Q: What does r²SCAN+rVV10 give for an N atom (in C8H18N2W; bonded to C and W, and to Ga of the surface) of the adsorbed product of the step O-H* + O-W(NtBu)2(NMe2)* → (O)2W(NtBu)2* + HNMe2 (earlier: W(NtBu)2(NMe2)2 binds at O-H and loses NMe2 as HNMe2) on amorphous InGaZnO4 with 6.9 OH groups/nm² (coverage 0.86 per nm²) (remark: one small patch, and a learned potential made the glass; the surface is metastable, as it has a lower form; the product may have lower forms)?
A: The d(N–C) is 1.49 Å, the d(N–W) is 1.94 Å, the N–Ga(surf) bond length is 1.90 Å and the vertical position with respect to the top non-H surface atom prior to adsorption is 0.4 Å.

Task: estimate the HSE06 ΔSCF on r²SCAN+rVV10 geometries result for a surface O atom (bonded to 2 Hf, and to Zn of the adsorbate; level with the adsorbate-free surface's top heavy atom; one of 2 alike) beside intact adsorbed ZnEt2 on bare m-HfO2(001) surface (coverage 0.95 per nm²) (remark: its lab check passed, but had no case like this; the surface is metastable, as it has a lower form).
Answer: O 1s binding energy (referenced to the vacuum level of the adsorbate-free surface, calibrated to one measured line) 535.33 eV and XPS chemical shift of O 1s from the substrate component -0.71 eV

Q: What does r²SCAN+rVV10 give for the band of the bend of OH bonded to Si (mixed with the Si-O stretch of OH bonded to Si; motion of the slab's own bonds; the lower in wavenumber of 2 such; one mode per cell) at the reacting site before the step O-SiMe3* + [AlMe2(OiPr)]2 → O-Al2Me3(OiPr)2* + SiMe4 (earlier: SiMe3(NMe2) binds at O-H and loses NMe2 as HNMe2) on alpha-cristobalite SiO2 (101) surface carrying 4.9 × 10¹⁴ single silanols/cm² (1.6 nm² cell) (remark: such values missed their lab check in r2SCAN+rVV10)?
A: The harmonic vibrational frequency is 889 cm-1.

Task: estimate the optB86b-vdW on r²SCAN geometries result for Na substituting for Ti in RuTi (space group Pm-3m) (rich limits set by the pure elements or spontaneous vacancies, ignoring other compounds) (remark: not checked against measurements; may not be converged with the cell's size).
Answer: heat of solution of bulk sodium at the Ru-rich limit 1.72 eV and heat of solution of bulk sodium at the Ti-rich limit 3.25 eV

Task: estimate the DFT-HSE06 result for a vacancy on the Ga site near the interface of Al2O3 and In0.5Ga0.5As (110) (9.1 Å into the In0.5Ga0.5As from interface 2, the lower (110) face of In0.5Ga0.5As against Al2O3, at a site bonded to 4 As) (remark: one site in one model; one charge is only metastable; the defect moves or rebonds away from this site; this method missed its lab check; includes rebonding).
Answer: mass-weighted atomic displacement on charge capture or emission, ΔQ (+3/+1) 33.0 amu^½ Å

Task: estimate the PBEsol on rescaled r²SCAN geometries result for cleavage through a sheet of interstitial H in the (0001) plane of silicon carbide (space group P63mc) (4H polytype, 6.1 H per nm² or 1 per 2 primitive cells of the plane, neutral cell, cut between atomic planes 1.89 Å apart, with Si outermost on one side and C on the other) (remark: not checked against measurements).
Answer: maximum traction under rigid separation (estimated at the r2SCAN peak-traction opening) 26.3 GPa and estimated change in peak cohesive stress (σ_max − σ_max,pure)/σ_max,pure at the r2SCAN peak-traction opening -52.6 %

Task: estimate the r²SCAN+rVV10 result for the ligand transfer F* + Sn(acac)2 → acac* + SnF(acac), which hands acac to a top Mg atom (originally bonded to 5 F) on MgF2 (110) surface (1.58 nm² cell) (remark: crowded by its periodic images; the saddle may be that of another motion).
Answer: zero-point correction to the activation barrier (from an intermediate) 0.00 eV and ΔZPE‡ (separated reactants → TS) 0.00 eV

Q: What does DFT-r2SCAN give for an O atom (bonded to 3 Ga at 1.85 to 1.98 Å) in amorphous multicomponent oxide with In, Ga and Zn cations in a mole ratio of 1:4:1 (defect-free, quenched sample 3) (remark: such values missed their lab check; a learned potential made the glass)?
A: The ¹⁷O quadrupole coupling C_Q (eQV_zz/h) is 4.95 MHz and the quadrupole asymmetry parameter η is 0.14.

Q: What does DFT-r2SCAN give for Sb substituting for Os in OsAl (space group Pm-3m)?
A: The Sb Bader charge is -0.61 e, the μ(Sb) is 0 Bohr magnetons, the defect relaxation volume is 8.8 Å^3, the minimum Sb-Al distance is 2.78 Å and the minimum Sb-Os distance is 2.95 Å.

Q: What does LAK on r²SCAN geometries give for a Ga atom (bonded to 4 O; 2.76 Å from the defect) at an O vacancy (charge +2; the missing O was bonded to 1 In and 2 Ga; nearest metals Ga at 2.2 Å, In at 2.2 Å, Ga at 2.8 Å, Zn at 3.0 Å and In at 3.1 Å) in amorphous In-Ga-Zn oxide (In:Ga:Zn = 2:3:1) (remark: such values missed their lab check; a learned potential made the glass)?
A: The nuclear quadrupole coupling constant C_Q of ⁷¹Ga is 27.1 MHz.

Task: estimate the RPBE//rev-vdW-DF2 result for CH2CHCH2 adsorbed on Ir(100) (1.19 nm² cell) (remark: at best metastable in rev-vdW-DF2; a forced packing, past saturation).
Answer: average formation energy per adsorbate at a coverage of 5.9 nm⁻², relative to gas-phase CH4 and H2 3.75 eV

Q: What does LAK on r²SCAN geometries give for an O atom (bonded to 3 In and 1 Zn; 3.80 Å from the defect) at an O vacancy (charge 0; the missing O was bonded to 2 In and 2 Zn; nearest metals In at 1.6 Å, Zn at 1.8 Å, In at 2.3 Å, Zn at 2.5 Å and Zn at 3.4 Å) in amorphous multicomponent oxide with In, Ga and Zn cations in a mole ratio of 2:1:3 (remark: such values missed their lab check; a learned potential made the glass)?
A: The ¹⁷O quadrupole coupling C_Q (eQV_zz/h) is 2.10 MHz.

Q: What does PBE0-D3(BJ)/SMD//B3LYP-D4 give for the aqueous-phase hydrolysis of the Si-O linkage by H3O⁺ in the Si(OH)2F-OSi(OH)3 cluster representing SiO2 (no further explicit waters, etchant at 1 mol/L, associative path) (remark: this method missed its lab check; with so few waters the separated reactants lie too high, so the etchant seems too reactive)?
A: The free energy of the pre-reaction complex with respect to the isolated reactants at 25 °C is -16.3 kJ/mol, the ΔG_TS1 referenced to the separate reactants (Si–O bond making and H transfer, T = 25 °C) is 87.5 kJ/mol, the free energy ΔG of the reaction intermediate referenced to infinitely separated reactants (adduct, 25 °C) is 57.7 kJ/mol, the free-energy change from the separated reactants to the second transition state (Si–O bond scission accompanied by hydrogen transfer) at 25 °C is 71.5 kJ/mol and the relative free energy of the product complex (PC) at 25 °C, with the sum of the isolated reactants set to zero is 33.2 kJ/mol.

Q: What does DFT-r2SCAN give for Ti migration by the vacancy mechanism in TaB2 (space group P6/mmm) (on Ta's site, paired with a vacancy of Ta) (remark: not checked against measurements; the ideal crystal is unstable in this method)?
A: The solute–vacancy binding energy (positive = attractive) is -0.02 eV.

Task: estimate the RPBE on rescaled r²SCAN geometries result for the Cu-Cu pair (Cu on Ru's site) in ruthenium metal (space group P63/mmc) (96-site supercell) (remark: not checked against measurements; only an order of magnitude, with no vibrational entropy).
Answer: log10 of the equilibrium association constant K = [XY]/([X][Y]) in dilute solution at 100 °C (pair and free-solute concentrations per host atom) 3.6 and log10 of the equilibrium association constant K = [XY]/([X][Y]) in dilute solution at 400 °C (pair and free-solute concentrations per host atom) 2.3

Task: estimate the ωB97X-D3(BJ) result for the ligand redistribution MoBr4(g) + SiH2I2(g) → MoBr3I(g) + SiH2BrI(g).
Answer: first reactant's reacting Mo–Br bond length 2.36 Å, Mayer bond order of the reacting Mo-Br bond in the first reactant 1.17, net charge on the Mo atom in reactant 1 by Hirshfeld partitioning 0.49 e, separation between the Si and I atoms of the second reactant's reacting bond 2.41 Å, Mayer's bond order for the reacting silicon-iodine bond in the second-listed reactant 1.18 and Si Hirshfeld charge (reactant 2) 0.24 e

Q: What does PW6B95-D3(BJ)//ωB97X-D3(BJ) give for the gas-phase protolysis NbH3Cp2 + HI → NbH2Cp2I + H2 (remark: the same calculation in ωB97M-V missed its lab check on transition metals' reaction enthalpies)?
A: The enthalpy change of the reaction at 298 K is -102.6 kJ/mol.

Task: estimate the r²SCAN on PBEsol geometries result for amorphous Ru65Mo35 (melt-quenched) (remark: a learned potential made the glass).
Answer: rough Ru-derived fraction of the atom-projected DOS at the Fermi level 69 % and rough Mo-derived fraction of the atom-projected DOS at the Fermi level 31 %

Task: estimate the RPBE//rev-vdW-DF2 result for the reaction ZrHCpCl2* + H* → ZrCpCl2* + H2* on Al-terminated D023-ZrAl3(110) (remark: a lower minimum lies just before the saddle).
Answer: barrier height from the separately adsorbed reactants 1.45 eV

Task: estimate the HSE06 ΔSCF on r²SCAN geometries result for an In atom (neighbours O at 2.07, 2.13, 2.14, 2.18, 2.22 and 2.45 Å; nearest metal Ga at 2.99 Å) in amorphous In-Ga oxide (In:Ga = 1:1) (defect-free, quenched sample 7) (remark: not checked against measurements; a learned potential made the glass).
Answer: ΔBE(In 3d) relative to the In mean in the defect-free film -0.20 eV

Q: What does r²SCAN+rVV10//rev-vdW-DF2 give for loss of SiH3 from adsorbed Si3H8, giving SiH3SiH2* and SiH3*, on Si-terminated NiSi2(111) already carrying 1.7 PF3 per nm² (1.15 nm² cell) (remark: not checked against measurements; an adsorbed state may be short-lived)?
A: The ΔE of reaction with adsorbates at infinite separation is -1.28 eV.

Task: estimate the PBEsol on r²SCAN geometries result for Zn migration by the interstitial mechanism in Mo3Si (space group Pm-3n) (remark: not checked against measurements).
Answer: barrier to long-range 3D migration 1.10 eV and dissolution energy of Zn at the rate-limiting saddle point (reference: bulk zinc) 7.09 eV

Q: What does r²SCAN+rVV10 give for a shorted metal-ferroelectric-metal structure of Pca2_1 HfO2(001) with Mo(110) as top and bottom electrodes (8 cation planes thick, bcc Mo strained to fit the film, abrupt single-domain model, polarization counted from cubic fluorite, with 1/2 H added for each outermost cation at its top interface) (remark: not checked against measurements; such voltages were far off in lab checks, mostly with the wrong sign)?
A: The built-in voltage Vbi (top minus bottom electron barrier, D = 0) is -0.11 V.

Task: estimate the DFT-HSE06 result for an As vacancy with extra N near the Ga-terminated GaAs(001)/Al2O3 interface (1.7 Å into the GaAs from interface 1, the upper cation-terminated (001) face of GaAs against Al2O3) (remark: one site in one model; includes a wider rearrangement of the stack; not checked against measurements).
Answer: E_bind of N (isolated-atom reference, positive = stable against loss of the atom), same charge -1 with and without the atom 5.49 eV

Q: What does HSE06 ΔSCF on r²SCAN+rVV10 geometries give for a C atom (in CH3; bonded to 3 H, and to Si of the surface) of reacted AlMe2Cl (split into CH3AlCl2 (with Cl from the slab, on Cl) and CH3 (on Si)) on dimerized (100) surface of Si0.5Ge0.5 with (2×1) periodicity and one chlorine atom adsorbed on each dimer atom (coverage 0.82 per nm²) (remark: its lab check passed, but had no case like this; one random arrangement of the alloy; other products may be lower)?
A: The C 1s binding energy (referenced to the vacuum level of the adsorbate-free surface, calibrated to one measured line) is 289.02 eV.

Task: estimate the DFT-HSE06 result for the vacancy–N complex (Vac_Al–N_O) in rhombohedral LAO (space group R-3c) (in its lowest form at each charge) (remark: rough, as the host's stress is far from linear; the supercell may bias an open shell's anisotropy; it may have changed its form; not checked against measurements).
Answer: ΔE_form (-2% biaxial strain, (001) plane, q = +1, EF at VBM) 207 meV

Task: estimate the CCSD(T)//ωB97X-D3(BJ) result for the ligand redistribution MoOF4(g) + BCl3(g) → MoOClF3(g) + BCl2F(g) (remark: not checked against measurements).
Answer: enthalpy change of the reaction at 298 K -44.9 kJ/mol

Q: What does r²SCAN ΔSCF on r²SCAN+rVV10 geometries give for a C atom (in C13H17HfO; bonded to H, 2 C and Hf; one of 8 alike) of the adsorbed product of the step Si-H* + Hf(MeCp)2Me(OMe) → Si-Hf(MeCp)2(OMe)* + CH4 on silicon (100) surface in the 2×1 reconstruction with one hydrogen atom bonded to each dimer atom (coverage 0.85 per nm²) (remark: not checked against measurements; the product may have lower forms)?
A: The core-level C 1s binding-energy shift (relative to C bonded to H, 2 C and Hf in gaseous Hf(MeCp)2Me(OMe), a mean over 4 such atoms) is -0.26 eV, the initial-state part of the C 1s shift (relative to C bonded to H, 2 C and Hf in gaseous Hf(MeCp)2Me(OMe), a mean over 4 such atoms) is 1.06 eV and the final-state (screening) part of the C 1s shift (relative to C bonded to H, 2 C and Hf in gaseous Hf(MeCp)2Me(OMe), a mean over 4 such atoms) is -1.32 eV.

Task: estimate the G0W0@ωB97X-D3(BJ)//ωB97X-D3(BJ) result for gaseous AlCl2(OH) (name: dichloro(hydroxo)aluminium).
Answer: binding energy of occupied level 1 counted down from the HOMO, degenerate levels counted once 12.1 eV

Q: What does PBEsol on r²SCAN geometries give for one impact of a neutral 35 eV Ar atom on clean W(110) (incident along the normal, aimed at a point 0.1 Å from the middle of the widest gap between the top atoms, on a line that passes 1.57 Å from W at the top and 1.73 Å from W at the top, slab at 0 K, at the moment of the greatest force on the projectile) (remark: not checked against measurements; one trajectory, not a mean)?
A: The P.E. w.r.t. the resting slab and a non-interacting projectile is 14.98 eV.

Task: estimate the RPBE ΔSCF on r²SCAN+rVV10 geometries result for an N atom (bonded to 2 H and C, and to Cu of the surface) of intact adsorbed tBuNH2 on bare Cu(111) (coverage 1.14 per nm²) (remark: not checked against measurements).
Answer: core-level N 1s binding-energy shift (relative to N bonded to 2 H and C in gaseous tBuNH2, after adding the adsorbate-free surface's work function) -0.34 eV

Q: What does DFT-HSE06 give for H interstitial in 1:1:1 (In:Sn:Zn) amorphous In-Sn-Zn oxide (150-atom sample no. 3, Fermi level at the conduction band minimum, against ½H2) (remark: a learned potential made the glass; not checked against measurements)?
A: The minimum formation energy among the sites for charge +1 is -1.28 eV and the minimum E_form over sites (q = -1, non-hydride structures omitted at q = -1) is 0.99 eV.